Computed values

According to rev-vdW-DF2, molybdenum trioxide (Cmcm) (uniaxial strain ∥ [010]: +1%) (remark: doubtful: the gap is so narrow that the bands may be crossed or inverted) has a calculated energy gap of 0.1 eV. When unstrained MoO3 (Pnma) is measured, the optical gap is 3.0 eV (optical absorption).
According to r²SCAN+D3(BJ), KHBr2 (R-3m) has a calculated energy gap of 5.3 eV.